First-principles data

formula	symmetry	system	functional	remark	calculated energy gap [eV]
barium calcium ruthenium oxide Ba2CaRuO6	#225	-	vdW-DF2	not the ground state	0.00
Ba4GeTeIBr	#10	-	r²SCAN	-	0.21
magnesium platinum silicide MgPt2Si2	#12	(100) surface, 9.9-Å-thick slab	r2SCAN-L	-	0.00
MnAl	P4/mmm	(101) surface, 12.8 Å film	mBEEF	-	0.00
NbRhNi	Amm2	(010) surface, 5.4 Å film	r2SCAN+rVV10	-	0.00
In5P2AsSb2 (100) surface	#44	4.4-Å-thick slab	HSE06	-	2.10
Ba-Ag-Zn compound Ba5AgZn4	#123	(110) surface, 11.3-Å-thick slab	HSEsol	-	0.00
Mn-Cu-Ga compound MnCu2Ga	#225	(110) surface, 6.2-Å-thick slab	HSE06	-	0.00
Au2AsPO8	#81	-	HSE06	-	3.45
Lu-Pt-Al compound LuPtAl	#62	-	r2SCAN+SOC	-	0.00
Na2HgF4	C2/m	(010) surface, 5.1 Å film	BEEF-vdW	-	1.65
TiRh2	Pnma	-	LDA	-	0.00